DFT results

monoclinic Ag₃Cd₂SbO₆ (space group C2/m, No. 12) / AM05 / calculated electronic band gap 0.20 eV
monoclinic LaAuO₂ (space group P2/c, No. 13) / MS2 / calculated electronic band gap 1.15 eV
cubic Pb₇SnSe₈ (space group Fm3̄m, No. 225), biaxially strained by +1% in the (001) plane, cell otherwise fixed / r2SCAN meta-GGA / calculated electronic band gap 0.28 eV
orthorhombic ZnSiP₂ (space group Aem2, No. 39) / GW (G0W0 from PBEsol) / calculated electronic band gap 0.80 eV; vs measured: ZnSiP2 (I-42d): band gap 2.14 eV (124 K, pseudodirect or indirect, weak, E perpendicular to c, possibly defect-related, absorption)